Simulation summary

Calculations on tetragonal CrIr4 (I4/m) with DFT (r2SCAN) yield a nearest neighbours (Cr–Ir) of 2.68 Å.